Simulation summary

Calculations on Heusler NbCo2Al (space group Fm-3m) (-1.5% uniaxial strain along [001]) with DFT-r2SCAN yield an average volume per atom of 13 A^3/atom.